Simulation summary

| Formula | Space group | System | Functional | Result |
|---|---|---|---|---|
| MoTiSeTe3 | P3m1 | -3% uniaxial strain parallel to [11-20] | rev-vdW-DF2 | ΔE vs. the undeformed cell 3.107 meV/atom; uniaxial normal stress (compression negative) -1.496 GPa |
| PbSiGe2 | P-4m2 | - | PET-OMat-S (machine-learned potential) | atomic volume 27.1 Å3/atom |
| indium gallium aluminum phosphide In2GaAl4P7 | Imm2 | under biaxial strain of -0.5% in the (001) plane | MACE-MPA-0 (machine-learned potential) | ΔE vs. the undeformed cell 0.400 meV/atom; avg. in-plane stress (+ = tension) -0.575 GPa |
| Ba2AsVO6 | Pm | on the lattice of Ba2SbVO6 | HSE06 | computed energy band gap 0.00 eV |